rev-vdW-DF2//r2SCAN+rVV10 predicts that the reaction GeCl2(g) + Cl* → GeCl3* (insertion in a surface bond) at a surface Ge atom on Cl-covered Ge(110) (1.36 nm² slab cell) (remark: not checked against measurements; includes the strain of a crowded layer) has an adsorption energy before reaction (negative if bound) of -0.49 eV and a reaction energy (from the separated reactants to the product) of 0.66 eV.
rev-vdW-DF2 predicts that the reaction Ir(hfac)(CO)2(g) + 1/2 BH3(g) → Ir(s) + 1/2 BH2OC(CF3)(CHC(CF3)(O))(g) + 1/2 Hhfac(g) + 2 CO(g) (Hhfac: hexafluoroacetylacetone (enol), hfac: hexafluoroacetylacetonate) (remark: this method missed its lab check, putting depositions too far uphill) has an electronic reaction energy of 0.30 eV, a reaction free energy with each gas at 1 bar (200 °C) of -0.83 eV, a reaction free energy with each gas at 1 bar (300 °C) of -1.05 eV and a reaction free energy with each gas at 1 bar (400 °C) of -1.27 eV.
harmonic transition-state theory on r2SCAN+rVV10//rev-vdW-DF2 predicts that the reaction SiHCl3* → SiHCl2* + Cl* on Si-terminated TaSi2(10-12) precovered with 7.9 Br per nm² (1.53 nm² cell) (remark: the same calculation in rev-vdW-DF2 missed its lab check on clean surfaces' barriers; the layer has a lower arrangement that the search missed; the surface itself rearranges; the layer rearranges into a higher form than its reference, and a lower one may exist; may include a further rebuilding of the surface; only an estimate, as no saddle converged) has a log10 of the reaction probability per collision from the gas (300 °C, if the layer doesn't block it) of -25.4.
PBEsol on r2SCAN geometries predicts that one impact of a neutral 25 eV Cl atom on substrate-free graphene (θ = 0°, trajectory passing 1.10 Å from one outermost C and 1.11 Å from a second outermost C, substrate at 0 K, snapshot at the projectile's peak force) (remark: not checked against measurements; one trajectory, not a mean) has a potential energy (relative to the slab at rest and the projectile far away) of 12.44 eV.
RPBE on r2SCAN+rVV10 geometries predicts that the Pt(111)/w-Al0.67Sc0.33N(0001)/Pt(111) capacitor in short circuit (8 cation planes thick, ordered alloy with zigzag chains of the rarer cation, fcc Pt strained to fit the film, abrupt single-domain model, with Al in place of the metal of the electrode's first plane at its top interface) (remark: not checked against measurements; an electrode reconstructed; such voltages were far off in lab checks, mostly with the wrong sign) has a built-in voltage (top electron barrier minus bottom, at zero displacement field) of -0.20 V.
r2SCAN ΔSCF on r2SCAN+rVV10 geometries predicts that a surface Ni atom (bonded to H and 4 Si, and to C and B of the adsorbate; 0.2 Å above the adsorbate-free surface's top heavy atom) beside intact adsorbed BMe3 on bare, unpassivated NiSi(010) (space group No. 62, Pnma setting, b shortest) (0.89 nm⁻² coverage) (remark: its lab check passed, but had no case like this; the thin slab distorts; the surface is metastable, as it has a lower form) has a core-level Ni 2p3/2 binding-energy shift (relative to the substrate's own line) of -0.59 eV, an initial-state part of the Ni 2p3/2 shift (relative to the substrate's own line) of -0.56 eV and a final-state (screening) part of the Ni 2p3/2 shift (relative to the substrate's own line) of -0.03 eV.
binary-encounter-Bethe (BEB) theory on G0W0 levels//ωB97X-D3(BJ) gives gaseous WCl5(NHtBu) (name: (tert-butylamido)pentachlorotungsten) (remark: not checked against measurements) an electron-impact ionization rate coefficient (Maxwellian electrons, kT = 2 eV) of 7.5e-16 m³/s, an electron-impact ionization rate coefficient (Maxwellian electrons, kT = 3 eV) of 6.9e-15 m³/s, an electron-impact ionization rate coefficient (Maxwellian electrons, kT = 5 eV) of 4.8e-14 m³/s and an electron-impact ionization rate coefficient (Maxwellian electrons, kT = 10 eV) of 2.6e-13 m³/s.
RPBE//r2SCAN+rVV10 predicts that the etch step (*O)SiF3 + HCl(g) + NH3(g) → *OH + NH3(g) + SiClF3(g) (HCl breaking the last Si-O back bond, with NH3 as the proton's relay; once the site has reacted with 2 HF) on noncrystalline SiO2 surface with 4.1 OH per 100 Å² (Si site with initial Si-F bond lengths of 1.56, 1.57 and 1.57 Å and Si-O of 1.60 Å, cleavage of the 1.60 Å bond, 1.45 nm² surface cell) (remark: r2SCAN+rVV10 missed its lab check on barriers; a barrierless path may exist; a higher saddle may lie on the way; one patch of a glass that a learned potential made; one site of one small amorphous model; the product is barely a minimum; the saddle covers only a later part of the step; the saddle covers only part of the step; the surface is metastable, as it has a lower form) has a reverse barrier (from the adsorbed products) of 0.01 eV.